1. ferroelectric orthorhombic (Pca2_1) HfO2 with 3.12% uncompensated oxygen vacancies (per O site), film normal (111), 0% biaxial strain, Hf32O62 supercell, collective polarization reversal through Pbcm (No. 57), oxygen crossing the cation planes: r²SCAN (remark: the same calculation in r2SCAN+rVV10 missed its lab check; real films switch at far lower fields) intrinsic coercive field from the path's steepest slope (forward) 17.6 MV/cm, intrinsic coercive field from the path's steepest slope (backward) 17.6 MV/cm
2. aluminum-substituted ZrO2 in the ferroelectric o-phase (Pca21) with a cation doping level of 12.5%, a compensating vacancy concentration of 3.12% of O sites and sequential dopant filling of adjacent (001) cation layers, zero stress, Zr28Al4O62 supercell, homogeneous switching via Pbcm with O atoms crossing the cation planes: r²SCAN+rVV10 (remark: this method missed its lab check; the polar phase is strongly distorted; real films switch at far lower fields) intrinsic coercive field from the path's steepest slope (forward) 14.5 MV/cm, intrinsic coercive field from the path's steepest slope (backward) 14.5 MV/cm
3. polar Pca2₁ phase of HfO2 with 6.25 cat.% Sc and compensating vacancies on 1.56% of O sites, +1% biaxially strained (001) film, disorder represented by a single Hf30Sc2O63 SQS, concerted polarization flip, polar and spacer layers exchanging roles: r²SCAN+rVV10 (remark: this method missed its lab check; real films switch at far lower fields) intrinsic coercive field from the path's steepest slope (forward) 25.6 MV/cm, intrinsic coercive field from the path's steepest slope (backward) 25.8 MV/cm
4. Be-Si co-doped wurtzite GaN with 25% Be and 25% Si on the cation sites, stress-free, single Ga24Be12Si12N48 special quasirandom structure, collective polarization reversal through the hexagonal-BN-like intermediate: PBEsol (remark: the same calculation in r2SCAN+rVV10 missed its lab check; real films switch at far lower fields) intrinsic coercive field from the path's steepest slope (forward) 39.5 MV/cm, intrinsic coercive field from the path's steepest slope (backward) 40.7 MV/cm
5. wurtzite Al0.67Sc0.33N alloyed with Y at 16.7% of the cation sites, (0001) film, +2% biaxial strain, Al24Sc16Y8N48 SQS cell, homogeneous polarization switching via the h-BN-like structure: r²SCAN (remark: the same calculation in r2SCAN+rVV10 missed its lab check; real films switch at far lower fields) intrinsic coercive field from the path's steepest slope (forward) 12.8 MV/cm, intrinsic coercive field from the path's steepest slope (backward) 13.1 MV/cm
6. Li-doped wurtzite ZnO with 8.33% cation substitution and compensating O vacancies on 4.17% of O sites, stress-free, single Zn44Li4O46 special quasirandom structure, collective polarization reversal through the hexagonal-BN-like intermediate: r²SCAN (remark: the same calculation in r2SCAN+rVV10 missed its lab check; real films switch at far lower fields) intrinsic coercive field from the path's steepest slope (forward) 17.0 MV/cm, intrinsic coercive field from the path's steepest slope (backward) 16.0 MV/cm
7. polar Pca2₁ phase of Hf0.5Zr0.5O2 with 6.25 cat.% Er and compensating vacancies on 1.56% of O sites, -2% biaxially strained (001) film, disorder represented by a single Hf15Zr15Er2O63 SQS, concerted polarization flip, polar and spacer layers exchanging roles: r²SCAN (remark: the same calculation in r2SCAN+rVV10 missed its lab check; real films switch at far lower fields) intrinsic coercive field from the path's steepest slope (forward) 10.9 MV/cm, intrinsic coercive field from the path's steepest slope (backward) 8.6 MV/cm
8. polar Pca2₁ phase of HfO2 with 6.25 cat.% In and compensating vacancies on 1.56% of O sites, -2% biaxially strained (001) film, disorder represented by a single Hf30In2O63 SQS, concerted polarization flip, polar and spacer layers exchanging roles: LDA (remark: the same calculation in r2SCAN+rVV10 missed its lab check; real films switch at far lower fields) intrinsic coercive field from the path's steepest slope (forward) 15.1 MV/cm, intrinsic coercive field from the path's steepest slope (backward) 13.4 MV/cm